Simulation summary

When W_Zn in ordered Mg₀.₅Zn₀.₅Se [P4̄m2] (atomically ordered alloy) is calculated with DD-RSH-CAM, the nearest-neighbour W–Se distance, charge state +2 is 2.42 angstrom, the W dopant offset from the lattice site at q = +2 is 0.01 angstrom, the nearest-neighbour W–Se distance, charge state +1 is 2.50 angstrom, the W dopant offset from the lattice site at q = +1 is 0.12 angstrom, the nearest-neighbour W–Se distance, charge state -1 is 2.55 angstrom and the W dopant offset from the lattice site at q = -1 is 0.61 angstrom.